A suspended 1.55 nm diameter [110]-oriented nanowire of Al-Sc compound Al₃Sc (Pm3̄m) (longitudinal transport at 300 K, one 64-atom Al₄₈Sc₁₆ unit per period) was studied in PBEsol on rescaled r²SCAN geometries (remark: not checked against measurements), where its Sharvin conductance equals 7.09 G₀, its Sharvin conductance per unit cross section G_Sh/A equals 0.293 ×10¹⁵ S/m², its bulk-normalized ballistic conductance per area equals 0.508 and its conductivity normalised by its bulk value at the same constant τ equals 0.203.